Calculated properties

[rev-vdW-DF2] HCO adsorbed on Ru(0001) with a precoverage of 2.9 CH2CHCH2 nm⁻², simulation cell of 1.02 nm² in the surface plane (remark: an adsorbed state may be short-lived): q_ads (Bader) = -0.67 e, work-function difference between the surface with and without the adsorbate = 0.14 eV, highest harmonic vibrational frequency of the adsorbate = 2820 cm^-1
[rev-vdW-DF2] SiH2Cl adsorbed on Si-terminated TaSi2(10-12) precovered with 17.7 Ta per nm², simulation cell of 1.53 nm² in the surface plane (remark: an adsorbed state may be short-lived; the layer has a lower arrangement that the search missed): q_ads (Bader) = -1.11 e, work-function difference between the surface with and without the adsorbate = 0.35 eV, highest harmonic vibrational frequency of the adsorbate = 1275 cm^-1